{"formula": "WC-type TaN", "case": "V(N)-F(N) associate, at the global minimum of its migration energy profile", "xc": "r2SCAN meta-GGA", "remark": "a rival form or path lies close; a doubtful electronic state; not checked against measurements", "relaxation volume [Å³]": 3.1}
{"formula": "bare MgO(100)", "case": "O atom (bonded to Mo, and to Mg of the surface; O-Mo 1.72 Å, O-surface Mg 2.13 Å) of intact adsorbed MoO2Cl2, coverage 0.71 per nm²", "xc": "r2SCAN+rVV10", "remark": "a bond of the surface opens", "height above the adsorbate-free surface's top heavy atom [Å]": 2.2}